DFT results

When N_O with added H near the a-Al₂O₃/a-InGaZnO₄ interface (0.6 Å into the amorphous InGaZnO4 from interface 2) is calculated with DFT-HSE06 (remark: one site in one model; the passivant doesn't stay bonded at the defect; this method missed its lab check), the isotropic HFCC (14N) of the atom with the largest spin population, charge state +5 is 44.1 MHz.